Simulation summary

Compound, Case, Method, Remark, Isotropic hfcc a(³¹P) [MHz], ³¹P anisotropic hyperfine coupling constant b (A∥ = a + 2b) [MHz]
beta-Si₃N₄, "phosphorus at the nitrogen position, charge -1, spin 1/2, on the N site with 3 Si at a mean 1.74 Å, about C1 symmetry, nucleus: P with 3 Si at 2.08 to 2.18 Å, part of the defect, 2.18 Å from the atom with the most spin", r2SCAN on HSE06 geometries, this charge is never the stable one; the isotropic part lacks core polarization, 14.8, 1.92